Computed values

* Fe₃CoGa (Cm, monoclinic): r2SCAN max. atomic moment 2.92 μB, μ_0M_s 1.86 T, unsigned degree of spin polarisation at EF 26 %, energy gain of the FM state over the most stable alternative spin configuration 57 meV per magnetic atom
* Cs₂CoF₅ (Cmmm, orthorhombic): HSE06 max. atomic moment 3.16 μB, μ_0M_s 0.00 T, energy gain of the FM state over the most stable alternative spin configuration -47 meV per magnetic atom
* SrFe₂O₄ (P2₁/c, monoclinic): r2SCAN+U max. atomic moment 3.69 μB, μ_0M_s 0.00 T, energy gain of the FM state over the most stable alternative spin configuration -272 meV per magnetic atom
* MnCo₃Ga₄ (P4/mmm, tetragonal): r2SCAN max. atomic moment 3.19 μB, μ_0M_s 0.26 T, unsigned degree of spin polarisation at EF 18 %, energy gain of the FM state over the most stable alternative spin configuration 11 meV per magnetic atom
* HfMn₄Ni₁₅ (P4/mmm, tetragonal): r2SCAN (remark: the magnetic order is undecided) max. atomic moment 3.61 μB, μ_0M_s 1.13 T, unsigned degree of spin polarisation at EF 38 %, energy gain of the FM state over the most stable alternative spin configuration 3 meV per magnetic atom
* Ti₂CrPd (P4/mmm, tetragonal): r2SCAN max. atomic moment 1.22 μB, μ_0M_s 0.06 T, unsigned degree of spin polarisation at EF 46 %, energy gain of the FM state over the most stable alternative spin configuration 9 meV per magnetic atom
* Fe2TiAl (Fm-3m): r2SCAN max. atomic moment 1.88 μB, μ_0M_s 0.27 T, unsigned degree of spin polarisation at EF 67 %, energy gain of the FM state over the most stable alternative spin configuration 64 meV per magnetic atom; vs observed: Fe2TiAl (phase not stated): saturation moment per atom = 0.0275 μB (4.2 K)
* Mn₂VGe (Fm-3m, cubic): r2SCAN max. atomic moment 3.50 μB, μ_0M_s 1.03 T, unsigned degree of spin polarisation at EF 48 %
* Mn₄Co₁₁Ge₅ (R-3m, rhombohedral): r2SCAN max. atomic moment 3.29 μB, μ_0M_s 1.31 T, unsigned degree of spin polarisation at EF 26 %, energy gain of the FM state over the most stable alternative spin configuration 27 meV per magnetic atom
* NbMn2 (P63/mmc): r2SCAN max. atomic moment 2.98 μB, μ_0M_s 0.00 T, unsigned degree of spin polarisation at EF 0.00 %
* TiMnPt₂ (I4/mmm, tetragonal): r2SCAN max. atomic moment 4.00 μB, μ_0M_s 0.00 T, unsigned degree of spin polarisation at EF 0.00 %, energy gain of the FM state over the most stable alternative spin configuration -35 meV per magnetic atom
* Fe₂Ni₃ (I4/mmm, tetragonal): r2SCAN max. atomic moment 2.96 μB, μ_0M_s 1.64 T, unsigned degree of spin polarisation at EF 55 %, energy gain of the FM state over the most stable alternative spin configuration 31 meV per magnetic atom; vs observed: Fe0.4Ni0.6 (alloy, Fm-3m): saturation moment per atom = 1.45 μB